Calculated properties

According to BEEF-vdW, Sr$_{2}$HgAsSb (space group Cmc2$_{1}$, #36) has a formation energy of -0.80 eV/atom.
According to LDA, Cs$_{3}$AsO$_{2}$S$_{2}$ (space group Imm2, #44) (remark: doubtful: it includes the strain energy of another functional's geometry) has a formation energy of -1.43 eV/atom.